| Crystal | Symmetry | Functional | Bulk modulus B [GPa] |
|---|---|---|---|
| Pd₂Co | Cmcm | DFT-PBEsol | 208 |